First-principles data

| Compound | Space group | Theory | Result |
|---|---|---|---|
| Y₃RhPt | P2₁/c | r²SCAN | DOS(EF) 0.70 per eV per atom |
| Rb₂Al₂V₂O₉ | P-1 | r2SCAN shifted to the HSE06 gap | photon energy at which the direct absorption coefficient reaches 1 μm⁻¹ 5.16 eV; theoretical E_onset − Eg 0.02 eV; photon energy at which the direct absorption coefficient reaches 10 μm⁻¹ 5.39 eV; direct-transition absorption coefficient α(589 nm) 0.00 per μm; photovoltaic efficiency limit of a 0.5 μm film from direct optical transitions 0.0 % |
| Ag₃PuCl₆ | R-3 | r2SCAN+rVV10 | energy separation to the next valence band of the same spin 0.13 eV; energy spacing ΔE between the α- and β-spin valence-band tops 1.17 eV |
| Bi-2201 (Sr₂Bi₂CuO₆) | Cccm | r2SCAN+rVV10 | Cu-projected spin moment magnitude from a calculation with spin-orbit coupling 0.28 μ_B |
| Y6CN2S3 | C2/m | r²SCAN | Im ε_inter at ħω = 0.5 eV 1.4; Im ε_inter at ħω = 0.75 eV 0.39; Im ε_inter at ħω = 1 eV 0.56; Im ε_inter at ħω = 1.25 eV 1.1; Im ε_inter at ħω = 1.5 eV 2.2; Im ε_inter at ħω = 2 eV 1.7 |
| C₅H₃CdN₅O₂ | P2₁/c | r2SCAN+rVV10 | number of 4d electrons per cadmium atom in filled states 10; DOS-weighted average of E − E_VBM over occupied Cd 4d states -6.58 eV; number of 2p electrons per carbon atom in filled states 2.4; DOS-weighted average of E − E_VBM over occupied C 2p states -5.61 eV; number of 2p electrons per oxygen atom in filled states 4.8; DOS-weighted average of E − E_VBM over occupied O 2p states -3.68 eV |
| Sr₂Ni₄BiSb₃ | P-4m2 | r²SCAN | real dielectric function ε1(633 nm) -2.7; optical dielectric constant (imaginary part, 633 nm) 8.5 |
| Zr₃Ta₃N | Fd-3m | r²SCAN | magnitude of e²qQ/h at the N site 0.309 MHz; frequency of the uppermost N NQR line 0.232 MHz |